First-principles data

formula & case & method & remark & result \\
\hline
amorphous SiO2 surface bearing 4.1 OH groups per nm² & reaction O-H* + Ru(EtCp)2 → O-Ru(EtCp)* + EtCpH (Ru(EtCp)2 = bis(ethylcyclopentadienyl)ruthenium) at a full inhibitor layer of (tert-butyl)(dimethylamino)dimethylsilane (bound by SiMe2(tBu)(NMe2) + H* → SiC6H15* + C2H7N; 2.1 per nm²), less one molecule per cell,, slab cell with a surface area of 1.45 nm² & r2SCAN+rVV10 & an unconfirmed saddle; one patch of a glass that a learned potential made; the slab has a lower form & reacting H-C distance at the transition state 1.12 Å; reacting Ru-O distance at the transition state 3.00 Å; reacting O-H distance at the transition state 2.27 Å; reacting Ru-C distance at the transition state (shortest of 5) 2.17 Å; reacting Ru-C distance at the transition state (longest of 5) 2.45 Å \\
a-Si3N4 with 4.3 NH2/nm² and 4.3 NH/nm² & reaction N-H* + Ru(EtCp)2 → N-Ru(EtCp)* + EtCpH (Ru(EtCp)2 = bis(ethylcyclopentadienyl)ruthenium) at a full inhibitor layer of pinacolborane (bound by HBpin + H* → BC6H12O2* + H2; 1.7 per nm²), slab cell with a surface area of 1.16 nm² & r2SCAN+rVV10 & one patch of a glass that a learned potential made; the slab has a lower form & reacting H-C distance at the transition state 1.26 Å; reacting Ru-N distance at the transition state 2.15 Å; reacting N-H distance at the transition state 1.47 Å; reacting Ru-C distance at the transition state (shortest of 5) 2.21 Å; reacting Ru-C distance at the transition state (longest of 5) 3.41 Å \\
amorphous HfO2 surface bearing 6.7 OH groups per nm² & reaction O-H* + LaCp3 → O-La(C5H5)2* + CpH (LaCp3 = tris(cyclopentadienyl)lanthanum) at a full inhibitor layer of (dimethylamino)trimethylsilane (bound by SiMe3(NMe2) + H* → SiC3H9* + C2H7N; 2.5 per nm²), less one molecule per cell,, slab cell with a surface area of 1.19 nm² & r2SCAN+rVV10 & one patch of a glass that a learned potential made & reacting H-C distance at the transition state 1.37 Å; reacting La-O distance at the transition state 2.44 Å; reacting O-H distance at the transition state (shortest of 3) 0.96 Å; reacting O-H distance at the transition state (longest of 3) 4.08 Å; reacting La-C distance at the transition state (shortest of 5) 2.93 Å; reacting La-C distance at the transition state (longest of 5) 3.24 Å \\